Compound  Symmetry  System  Theory  Density of states within about 0.4 eV of the Fermi energy [states/eV per atom]
CaPd$_{2}$Zn$_{2}$  I4/mmm  neutral Pd vacancy (4-fold site), supercell size: 30 atoms  r²SCAN+SOC  0.338